DFT results

With TASK on r2SCAN geometries, we obtain for InGaZnO4 (R3m) with [Al_Zn] = 4.9×10²⁰ cm⁻³ (4% of all Zn sites) (crystal with Ga and Zn in separate layers, periodic array of neutral dopants, at the undoped r2SCAN lattice, no spin-orbit coupling) (remark: the same calculation in HSE06 missed its lab check) a calculated carrier-induced bandgap shift at matched electron density (undoped host, uniform neutralising background) of -0.011 eV, an increase in the absorption threshold energy on adding the same number of electrons to the undoped host in jellium of 0.714 eV, an electron optical mass in the jellium-doped pure host at equal carrier density of 0.367 m₀ and an unscreened plasma frequency of the undoped host with the same number of electrons in a jellium background of 1.36 eV.

With LAK on r2SCAN geometries, we obtain for InP (space group F-43m) doped with 7.3×10²⁰ cm⁻³ Be occupying 3.7% of the In sublattice (periodic array of neutral dopants, at the undoped r2SCAN+rVV10 lattice, no spin-orbit coupling) (remark: the same calculation in HSE06 missed its lab check) a calculated band gap change of the undoped host at the same hole concentration in a jellium background of 0.011 eV, a blue shift of the absorption edge of the undoped host at the same hole concentration in jellium of 0.358 eV, a Drude effective mass of the pure host with as many valence-band holes on a homogeneous negative background of 0.558 m₀ and an unscreened plasma energy of the pristine host with as many holes and a uniform compensating background charge of 1.34 eV.